Within GGA-PBEsol, Ruddlesden–Popper Ti3Sr4O10 (+1.6% uniaxial strain along [100]) is found to have a c-axis lattice parameter of 27.92 Å, a ρ_calc of 5.068 g/cm3, a mean nearest-neighbour distance of 2.100 Å, a minimum distance from O to its nearest neighbors of 1.935 Å, a largest O–ligand distance in the first coordination shell of 1.978 Å and a mean transverse normal strain of -0.356 %. In experiments on unstrained Ti3Sr4O10 (Ruddlesden-Popper, I4/mmm), a = 3.9, c = 28.1 Å.
Within GGA-PBE, Hf2ZrTiO8 (P-42m) (-1.6% uniaxial strain along [100]) is found to have a c-axis lattice parameter of 5.113 Å, a ρ_calc of 7.945 g/cm3, a mean nearest-neighbour distance of 1.993 Å, a minimum distance from Zr to its nearest neighbors of 2.127 Å, a largest Zr–ligand distance in the first coordination shell of 2.312 Å and a mean transverse normal strain of 0.463 %.